Computed values

## bare Ru(0001), (cyclopentadienyl)trimethoxohafnium adsorbed on a full inhibitor layer of (dimethylamino)trimethylsilane (bound by SiMe3(NMe2) → SiC5H14N* + ½ H2; 1.9 per nm²), less one molecule per cell,, 1.57 nm² cell
r2SCAN+rVV10 results
shortest distance from the molecule's O to the surface's Ru: 2.14 Å
shortest distance from the molecule's Hf to the surface's Ru: 2.58 Å
height of the precursor's Hf above the undisturbed layer's top heavy atom: -2.2 Å
net Bader charge of the adsorbed molecule: -0.33 e